First-principles data

| Compound | Symmetry | System | Method | Remark | Result |
|---|---|---|---|---|---|
| CsBC | P-6m2 | - | PBEsol | - | volume 14.4 Å³ per atom |
| SrMgAg | P4/nmm | on the lattice of SrMgZn | r2SCAN | - | resistivity at 300 K 13.8 μΩ cm |
| MgCd$_3$S$_4$ | P3m1 | +3% uniaxial strain along [0001], other dimensions held | PBEsol | doubtful | mean electronic relative permittivity 5.649; long-wavelength refractive index (mean over directions) 2.377 |
| K$_2$TeO$_4$ | I4/mmm | - | SevenNet-l3i5 (machine-learned potential) | without LO-TO splitting | highest zone-center phonon frequency 681 cm⁻¹ |
| TiRhCu | C2/c | +4.5% biaxial strain in the (010) plane | rMS-RPBEl | - | density of states within about 0.2 eV of the Fermi level 0.529 states/eV per atom; energy relative to the unstrained cell 52.20 meV/atom; mean in-plane stress, positive in tension 13.07 GPa |
| Al$_2$Se$_5$ | I4/m | +1% biaxial strain in the (001) plane | r2SCAN | - | lattice constant a 7.503 Å; lattice constant c 6.384 Å; density 4.147 g/cm³; mean distance to the nearest neighbour 2.454 Å; shortest distance from Al to its first shell of neighbours 2.416 Å; longest distance from Al to its first shell of neighbours 2.416 Å |
| L12 Pt3Ag | Pm-3m | - | PBEsol | doubtful | mean Fermi velocity 4.036 10⁵ m/s |
| SnSi$_6$C | Pm | - | PBEsol | - | shear modulus (Hill average) 51.57 GPa; Young's modulus (Hill average) 131.0 GPa; Poisson's ratio (Hill average) 0.270; longitudinal speed of sound in a polycrystal 6.949 km/s; transverse speed of sound in a polycrystal 3.900 km/s; elastic Debye temperature 490.2 K |
| Mg$_2$Zn$_2$S$_3$Se | Pm | +0.8% uniaxial strain along [010] | HSE06 | - | computed band gap 3.41 eV |
| CaMg$_5$As$_4$ | P$\bar{3}$m1 | -4.5% biaxial strain in the (10-10) plane | optB88-vdW | - | volume 21.4 Å³ per atom |
| CaReBr$_5$Cl | P1 | on the lattice of CaMnBr5Cl | r2SCAN | - | largest spin moment on one atom 2.065 μB |
| Sn$_4$TiS$_4$Se$_6$ | P3m1 | +1.5% biaxial strain in the (0001) plane | SevenNet-l3i5+D3(BJ) (machine-learned potential) | - | energy relative to the unstrained cell 3.950 meV/atom; mean in-plane stress, positive in tension 1.733 GPa |